Within r2SCAN+rVV10, tetragonal MnPb4S5 (No. 79) is found to have an energy separation to the next valence band of the same spin of 0.09 eV.

Within r2SCAN+rVV10, monoclinic C10H8AuCl2N3O3 (No. 15) is found to have a mean atomic volume of 10.9 Å³/atom.

Within HSE06, tetragonal IrLaPN (No. 129) is found to have a computed electronic band gap of 0.00 eV.

monoclinic Sn3Ba2O8 (No. 12) was studied in r²SCAN, where its elastic shear modulus equals 37.1 GPa, its Young's modulus E equals 99.8 GPa, its Poisson coefficient equals 0.34, its density equals 5.98 g/cm³, its bulk modulus equals 104 GPa and its universal elastic anisotropy (A_U) equals 1.3.